Calculated properties

With optB86b-vdW on r2SCAN geometries, we obtain for Ta on Al's site in RhAl (space group Pm-3m) (remark: not checked against measurements; may not be converged with the cell's size) a dissolution energy of Ta with elemental bulk Ta and Al as reference states of 1.85 eV.
Calculations on Cr on Rh's site in RhSi (space group Pnma) (rich limits set by the pure elements or spontaneous vacancies, ignoring other compounds) with DFT-r2SCAN (remark: not checked against measurements) yield a Cr impurity formation energy in the Rh-rich limit, referenced to bulk Cr of 1.55 eV and a Cr impurity formation energy in the Si-rich limit, referenced to bulk Cr of -0.14 eV.